DFT results

| crystal | symmetry | functional | remark | enthalpy of mixing ΔH_mix with respect to pure Fd-3m silicon and Fd-3m germanium [meV/atom] |
|---|---|---|---|---|
| zincblende Si0.5Ge0.5 | - | r²SCAN+rVV10 | doubtful: it includes the strain energy of another functional's geometry | 14.13 |
| ordered Si0.125Ge0.875 | P-43m | PET-MAD-S 1.6 (machine-learned potential) | - | 1.223 |
| ordered Si0.75Ge0.25 | P-4m2 | rSCAN | doubtful: it includes the strain energy of another functional's geometry | 12.97 |